Simulation summary

harmonic transition-state theory on rev-vdW-DF2 gives the reaction HCO* → CO* + H* on Al-terminated NiAl(100) (remark: this method missed its lab check on barriers) a log10 of the forward rate constant in s⁻¹ (200 °C) of -4.8, a log10 of the forward rate constant in s⁻¹ (300 °C) of -1.6, a log10 of the forward rate constant in s⁻¹ (400 °C) of 0.7 and a log10 of the backward rate constant in s⁻¹ (300 °C, per site at unit coverages) of 1.9. r2SCAN-D4/SMD//B3LYP-D4 predicts that OH⁻ attack on the Ge-O bond of GeH<sub>3</sub>-OH in water (3 added explicit waters, c(etchant) = 1 mol/L, along the associative path) (remark: this method missed its lab check) has a Gibbs energy barrier at 25 °C (largest rise from the reactants or any minimum reached first) of 32.6 kJ/mol and a log10 of the Eyring rate per bond in s⁻¹ (25 °C, 1 mol/L of etchant) of 7.1. DFT (LDA) gives a WSi<sub>2</sub>N<sub>4</sub> homobilayer, layers parallel, in the stacking midway between AbBcBbA BcCaCcB and AbBcBbA CaAbAaC (ε<sub>biaxial</sub> = +2%, registry given bottom first, anions in caps) (remark: not checked against measurements) an energy relative to AbBcBbA BcCaCcB stacking of 12.42 meV per unit cell and an interlayer spacing between the facing atomic planes of 3.097 Å. HSE06 ΔSCF on r2SCAN geometries predicts that a Ga atom (with a share of the trapped electrons; neighbours O at 1.80, 1.90 and 1.96 Å; nearest metal Ga at 2.35 Å; 1.77 Å from the defect) at an O vacancy holding one H (charge -1; as H on metal; the missing O was bonded to 3 Ga; nearest metals Ga at 1.8 Å, Ga at 1.8 Å, Ga at 1.9 Å, Zn at 3.6 Å and Ga at 3.6 Å) in a-Ga-Zn-O (cation ratio Ga:Zn = 5:1) (remark: not checked against measurements; a learned potential made the glass; metals trap two of the electrons; without the cell's charged background, about 0.2 eV higher per unit of positive charge) has a core-level Ga 2p binding-energy shift (relative to its element's mean in the defect-free film) of -1.00 eV.